First-principles data

LaMoMnSi₂ [I4̄m2, No. 119] / r2SCAN+SOC / anisotropy constant K 1.57 MJ/m³ / magnetocrystalline anisotropy energy 0.92 meV per magnetic atom / μ₀H_K 15 T / magnetic hardness parameter 5.36 / BH_max limit 14 kJ/m³ / net spin magnetization 0.26 T
CaMn₂I₆ [P3̄1m, No. 162] / r2SCAN+SOC / anisotropy constant K -0.083 MJ/m³ / magnetocrystalline anisotropy energy -0.084 meV per magnetic atom
Co₃Ni₂Ir₂ [C2/m, No. 12] / r2SCAN+SOC / anisotropy constant K 12.0 MJ/m³ / magnetocrystalline anisotropy energy 1.3 meV per magnetic atom / μ₀H_K 23 T / magnetic hardness parameter 3.02 / BH_max limit 329 kJ/m³ / net spin magnetization 1.29 T
SrCuMnS₃ [P2₁/m, No. 11] / r2SCAN+SOC / anisotropy constant K 0.31 MJ/m³ / magnetocrystalline anisotropy energy 0.22 meV per magnetic atom / μ₀H_K 1.9 T / magnetic hardness parameter 1.54 / BH_max limit 33 kJ/m³ / net spin magnetization 0.41 T